DFT results

At the r²SCAN level, Ga_Cu in 2H β-CCuNS (1 in 8) shows a substitutional energy of 0.99 eV.
At the r2SCAN-L level, the (10-10) Al3CuGe2Mg3 surface (space group P-62m) (17.4 Å film) (remark: doubtful: it includes the strain energy of another functional's geometry) shows a γ_surf of 0.74 J m-2.